## AgCuO₄ in Imma, (110) surface, 4.1 Å film
PBE+D3(BJ) results
remark: doubtful: it includes the strain energy of another functional's geometry
γ_surf: 0.24 J/m^2